At the LDA level, CaY2Se4 [Imma] shows a calculated band gap Eg of 0.89 eV.
At the r2SCAN level, the (100) surface of SrPd2Ge2 [I4/mmm] (4.4 Å film) shows an average nearest-neighbor distance of 2.581 angstrom, a separation of the film's two opposite outermost atomic planes of 2.481 angstrom and a shortest interatomic contact of 2.474 angstrom.
According to LDA, WTi2S6 [P-31m] has a near-Fermi-level density of states (DOS, window half-width ≈ 0.4 eV) of 0.605 states/eV per atom and a maximum spin magnetic moment on a single atom of 0.000 μ_B.
According to mBJ, Cs2Te3 [Cmc21] has a hole conductivity effective mass (directional harmonic mean) of 1.646 m₀.